{"formula": "RuAl", "sg": "Pm-3m", "case": "under uniaxial tension along [110], all other stress components relaxed", "xc": "r2SCAN", "remark": "run without spin, though a magnetic state lies lower at the highest stress", "elastic strain energy per atom under a tensile strain of 15% [meV per atom]": 217.8}
{"formula": "gaseous Re(NH2)", "case": "name: amidorhenium", "xc": "ωB97X-D3(BJ)", "Re–N distance [angstrom]": 1.915}